compound; symmetry; case; functional; remark; result; experimental value
Zr4AlAs; P4/mcc, no. 124; -; r2SCAN; -; "lattice constant a 6.659 Å; lattice constant c 5.499 Å; ρ 6.357 g/cm3; ⟨d_NN⟩ 2.811 Å; closest atom–atom distance 2.749 Å"; -
HfZn3Ga3; R-3m; -; r2SCAN; -; "lattice constant a 5.503 Å; lattice constant c 14.18 Å; ρ 7.821 g/cm3; ⟨d_NN⟩ 2.751 Å; average distance d_avg from Ga to the 10 nearest atoms 2.790 Å"; -
Rh3CoAl4; P4/mmm; -; PBEsol; -; "lattice constant a 2.943 Å; lattice constant c 11.71 Å"; -
Ca3Mg7Ag4; C2/m, no. 12; -; r2SCAN; -; "lattice constant a 16.70 Å; cell length b 4.584 Å; lattice constant c 10.59 Å"; -
AgBC4N4; P-43m; Co substituting for Ag, 1 in 4; r2SCAN; -; "lattice constant a 5.642 Å; mean dopant–neighbour distance over the 4 closest atoms 1.911 Å; volumetric strain based on volume per atom -5.229 %"; -
Ba2Sc2O5; Pbam, no. 55; -; r2SCAN; -; "lattice constant a 5.967 Å; cell length b 11.81 Å; lattice constant c 3.997 Å"; -
La2YScO6; R3, no. 146; Ti dopant on a La site (site 2 of 2), 1-in-6 replacement; r2SCAN; -; "lattice constant a 5.838 Å; lattice constant c 14.63 Å; mean dopant–neighbour distance over the 6 closest atoms 2.125 Å; volumetric strain based on volume per atom -4.982 %"; -
PtTa2S4Se2; -; P dopant on a Se site in a sheet, 1-in-10 replacement; r2SCAN; -; "lattice constant a 3.307 Å; cell length b 18.50 Å; geometric thickness (center to center of the outermost atoms) 3.663 Å; mean dopant–neighbour distance over the 3 closest atoms 2.488 Å; relative variation of the area per atom -0.812 %"; -
MoInF6; R-3, no. 148; W dopant on a Mo site, 1-in-4 replacement; HSE06; -; "lattice constant a 5.507 Å; lattice constant c 14.35 Å; mean dopant–neighbour distance over the 6 closest atoms 2.062 Å; volumetric strain based on volume per atom -0.220 %"; -
L21 MnCo2Ge; -; Mg dopant on a Ge site, 1-in-8 replacement; PBEsol; -; "lattice constant a 5.659 Å; mean dopant–neighbour distance over the 8 closest atoms 2.507 Å; volumetric strain based on volume per atom 0.304 %"; -
ZnPbF6; R-3, no. 148; -; PBEsol; -; "lattice constant a 5.275 Å; lattice constant c 14.24 Å; ρ 5.611 g/cm3; ⟨d_NN⟩ 2.024 Å; closest atom–atom distance 2.014 Å"; a = 5.21, c = 14.15 Å (LiSbF6 type, 298 K)
In2Ga2N3As; R3m, no. 160; -; r2SCAN; -; "lattice constant a 3.556 Å; lattice constant c 35.22 Å; ρ 6.276 g/cm3; ⟨d_NN⟩ 2.064 Å; closest atom–atom distance 1.919 Å"; -
Rb2VCl5Br; I4mm, no. 107; Ta dopant on a vanadium site, 1-in-4 replacement; r2SCAN; -; "lattice constant a 7.133 Å; lattice constant c 10.19 Å; mean dopant–neighbour distance over the 6 closest atoms 2.387 Å; volumetric strain based on volume per atom 2.342 %"; -
Ag3Cu2Al3; R3m, no. 160; -; r2SCAN; -; "lattice constant a 2.834 Å; lattice constant c 52.92 Å; ρ 7.196 g/cm3; ⟨d_NN⟩ 2.682 Å; closest atom–atom distance 2.532 Å"; -
Hf3Ti5Si8; Pm, no. 6; Al dopant on a Si site (site 7 of 8), with 12.5% aluminum; r2SCAN; -; "lattice constant a 6.704 Å; cell length b 3.690 Å; lattice constant c 10.25 Å; mean dopant–neighbour distance over the 9 closest atoms 2.673 Å; volumetric strain based on volume per atom 1.645 %"; -
Mg3Nb6O11; P-3m1; Pd substituting for Nb, 1 in 12; r2SCAN; -; "lattice constant a 6.055 Å; lattice constant c 7.463 Å; mean dopant–neighbour distance over the 5 closest atoms 2.448 Å; volumetric strain based on volume per atom 0.606 %"; -
Hf4TiC2N3; Immm, no. 71; -; r2SCAN; -; "lattice constant a 3.203 Å; cell length b 4.530 Å; lattice constant c 15.98 Å"; -
cubic LaAlO3; Pm-3m; -; HSE06; -; "lattice constant a 3.776 Å; ρ 6.596 g/cm3; ⟨d_NN⟩ 2.045 Å; average distance d_avg from La to the 12 nearest atoms 2.670 Å"; "a = 3.792 Å (cubic, cubic cell); LaAlO3 (pseudocubic perovskite, R-3c): density = 6.51 g/cm³ (single crystal, 298 K)"
Ga8P3As3Sb2; Amm2, no. 38; Ge dopant on a Ga site (next to 4 P), 1-in-16 replacement; PBEsol; -; "lattice constant a 4.055 Å; cell length b 8.100 Å; lattice constant c 22.52 Å; mean dopant–neighbour distance over the 4 closest atoms 2.428 Å; volumetric strain based on volume per atom 0.579 %"; -
HfCoIn5; P4/mmm, no. 123; -; r2SCAN; -; "lattice constant a 4.468 Å; lattice constant c 7.253 Å"; -
W6Ag; C2/m, no. 12; -; r2SCAN; -; "lattice constant a 9.490 Å; cell length b 4.498 Å; lattice constant c 5.296 Å; ρ 17.88 g/cm3; ⟨d_NN⟩ 2.708 Å; β (conventional cell) 95.88 degrees"; -
WVS3Se; P3m1, no. 156; P dopant on a S site (site 1 of 6), 1-in-18 replacement; r2SCAN+D3(BJ); -; "lattice constant a 3.212 Å; lattice constant c 24.54 Å; mean dopant–neighbour distance over the 3 closest atoms 2.399 Å; volumetric strain based on volume per atom -0.233 %"; -
Ga4Al3P3As4; Cm, no. 8; Hg dopant on an Al site (next to 2 As and 2 P), 1-in-6 replacement; r2SCAN; -; "lattice constant a 28.35 Å; cell length b 3.972 Å; lattice constant c 5.583 Å; mean dopant–neighbour distance over the 4 closest atoms 2.551 Å; volumetric strain based on volume per atom 1.352 %"; -
V2FePt3; -; (010) film, about 11 Å thick ({110} on the underlying tetragonal axes); PBEsol; "not the ground state; doubtful"; "lattice constant a 3.772 Å; cell length b 3.807 Å; ⟨d_NN⟩ 2.600 Å; geometric thickness (center to center of the outermost atoms) 9.369 Å"; -
magnesium fluoride (MgF2); Pbcn, no. 60; Ag dopant on a Mg site, 1-in-8 replacement; HSE06; -; "lattice constant a 4.628 Å; cell length b 5.612 Å; lattice constant c 5.195 Å; mean dopant–neighbour distance over the 6 closest atoms 2.183 Å; volumetric strain based on volume per atom 4.256 %"; -
FrScSe2; P63/mmc, no. 194; Cs dopant on a Fr site, 1-in-8 replacement; r2SCAN; -; "lattice constant a 4.062 Å; lattice constant c 16.79 Å; mean dopant–neighbour distance over the 6 closest atoms 3.592 Å; volumetric strain based on volume per atom -0.345 %"; -
ScMnFe2C; P4/mmm, no. 123; -; PBEsol; doubtful; "lattice constant a 3.825 Å; lattice constant c 3.817 Å; ρ 6.649 g/cm3; ⟨d_NN⟩ 2.069 Å"; -
LiBaSb; P63/mmc, no. 194; Zn dopant on a Li site, 1-in-8 replacement; r2SCAN; -; "lattice constant a 4.878 Å; mean dopant–neighbour distance over the 3 closest atoms 2.792 Å; volumetric strain based on volume per atom -0.697 %"; -
Cu3Au-type TaIr3; -; In dopant on an Ir site, 1-in-24 replacement; r2SCAN; -; "lattice constant a 3.913 Å; mean dopant–neighbour distance over the 12 closest atoms 2.823 Å; volumetric strain based on volume per atom 1.178 %"; -
PdGeS2Se; C2/m, no. 12; O dopant on a S site (2-fold site), 1-in-12 replacement; r2SCAN+rVV10; -; "lattice constant a 14.33 Å; cell length b 3.457 Å; lattice constant c 9.362 Å; mean dopant–neighbour distance over the 2 closest atoms 1.803 Å; volumetric strain based on volume per atom -1.272 %"; -
ScIn2AlN4; R3m, no. 160; Hg dopant on an Al site, 1-in-4 replacement; r2SCAN; -; "lattice constant a 3.212 Å; lattice constant c 31.12 Å; mean dopant–neighbour distance over the 6 closest atoms 2.329 Å; volumetric strain based on volume per atom 3.264 %"; -
AuAg2Sn; I-4m2; Cd substituting for Au, 1 in 8; r2SCAN; -; "lattice constant a 4.364 Å; lattice constant c 8.006 Å; mean dopant–neighbour distance over the 12 closest atoms 3.021 Å; volumetric strain based on volume per atom 0.763 %"; -